DFT results

Al7GaN8 in Cm, W-on-Ga substitution (W_Ga), atomically ordered alloy; DFT-HSE06; d_min(W–N), q = 0: 2.00 Å; displacement of W from the lattice site in charge state 0: 0.21 Å; d_min(W–N), q = -1: 2.04 Å; displacement of W from the lattice site in charge state -1: 0.53 Å; d_min(W–N), q = -2: 2.10 Å; displacement of W from the lattice site in charge state -2: 0.25 Å